{"compound": "Ba8AuIn2", "space_group": "No. 12", "method": "r²SCAN", "⟨q_Bader⟩(Ba) [e]": 0.83, "⟨q_Bader⟩(Au) [e]": -2.22, "⟨q_Bader⟩(In) [e]": -2.21}
{"compound": "WMnFe4", "space_group": "F-43m", "method": "r2SCAN+SOC", "μ_orb of W (spins ∥ a) [Bohr magnetons]": -0.006, "μ_orb of Mn (spins ∥ a) [Bohr magnetons]": 0.004, "μ_orb of Fe (spins ∥ a) [Bohr magnetons]": 0.050}
{"compound": "Mn2Zr3Se8", "space_group": "C2/m", "method": "r2SCAN+rVV10", "effective hole mass parallel to b [m_0]": 0.43, "mh at 5° to the (100) plane normal [m_0]": 1.1, "effective mass of holes at 5° to the c-axis [m_0]": 1.4}
{"compound": "La4Fe2Sn5", "space_group": "No. 2", "method": "r²SCAN", "⟨q_Bader⟩(La) [e]": 1.36, "⟨q_Bader⟩(Fe) [e]": -0.18, "⟨q_Bader⟩(Sn) [e]": -1.01}
{"compound": "ZrIrCu2", "space_group": "No. 139", "method": "r²SCAN", "4d-projected local density of states at the Fermi level per eV per zirconium atom": 0.44, "5d-projected local density of states at the Fermi level per eV per iridium atom": 0.20, "3d-projected local density of states at the Fermi level per eV per copper atom": 0.084}
{"compound": "Cu2CoB2O6", "space_group": "No. 14", "method": "r2SCAN+U", "max. atomic-sphere spin moment ms [Bohr magnetons]": 2.63, "total energy of the lowest non-AM ordering minus that of the lowest AM ordering [meV per magnetic atom]": -2.8}
{"compound": "orthorhombic Gd2TiO5", "method": "r²SCAN", "B0 [GPa]": 134}
{"compound": "Sc2MnFe5B2", "space_group": "P4/mbm", "method": "r²SCAN", "abs(CQ) for Mn [MHz]": 16.8, "Mn NQR frequency ν_NQR (highest line) [MHz]": 5.04, "Vzz(B) [×10²¹ V/m²]": -0.29, "B quadrupolar asymmetry parameter ηQ": 0.43, "abs(CQ) for B [MHz]": 0.282, "B NQR frequency ν_NQR (highest line) [MHz]": 0.145}
{"compound": "SmRhIn", "space_group": "No. 189", "method": "r²SCAN", "Vzz(In) [×10²¹ V/m²]": 2.47, "In quadrupolar asymmetry parameter ηQ": 0.71, "abs(CQ) for In [MHz]": 46.0, "In NQR frequency ν_NQR (highest line) [MHz]": 7.35}
{"compound": "ordered Na0.6Li0.4Br0.6Cl0.4", "space_group": "No. 139", "method": "HSE06", "calculated band gap [eV]": 5.53}
{"compound": "Ba3BiSb", "space_group": "No. 14", "method": "r2SCAN+rVV10", "effective mass of electrons [m_0]": 0.26}
{"compound": "La4Bi2O9", "space_group": "No. 1", "method": "r²SCAN", "number of electrons in occupied 6p states per Bi atom": 1.5, "mean energy of the filled bismuth 6p states measured from the valence band edge [eV]": -3.21, "number of electrons in occupied 2p states per O atom": 4.8, "mean energy of the filled oxygen 2p states measured from the valence band edge [eV]": -1.83}
{"compound": "Sr4Ir", "space_group": "No. 64", "method": "r2SCAN+rVV10", "elastic constant C11 [GPa]": 40.5, "elastic constant C12 [GPa]": 7.5, "elastic constant C13 [GPa]": 12.1, "elastic constant C22 [GPa]": 29.3, "elastic constant C23 [GPa]": 5.9, "elastic constant C33 [GPa]": 34.9}
{"compound": "ScRuSn2", "space_group": "No. 139", "system": "tin-119 Mössbauer spectra", "method": "r²SCAN", "average isomer shift relative to CaSnO3 or SnO2 [mm/s]": 2.11}
{"compound": "Sc4CoBi", "space_group": "C2/c", "method": "r²SCAN", "total spin moment (SOC included) [μB per formula unit]": 0.21}
{"compound": "Mg2CdO3", "space_group": "No. 9", "method": "r²SCAN", "valence-band separation Ev1 − Ev2 [eV]": 0.09}